Formula, Case, Functional, Remark, Polarisation switching barrier [meV per formula unit]
Ba-substituted polar orthorhombic Hf0.5Zr0.5O2 with Ba on 3.12% of cation sites and 1.56% of the O sites vacant to compensate it, "(001)-oriented film at +2% epitaxial strain, biaxial, one Zr16Hf15BaO63 special quasirandom structure, uniform switching in which polar layers become spacers and vice versa", r2SCAN+rVV10, not checked against measurements; the path passes a structure below both polar states, 23.0
Ba-substituted polar orthorhombic HfO2 with Ba on 6.25% of cation sites and 3.12% of the O sites vacant to compensate it, "(111) film, in-plane biaxial strain -2%, a single quasi-random Hf30Ba2O62 configuration, best (lowest) unconstrained path found for reversing P in 32 f.u.", PBEsol, not checked against measurements; the path passes a structure below both polar states, 15.9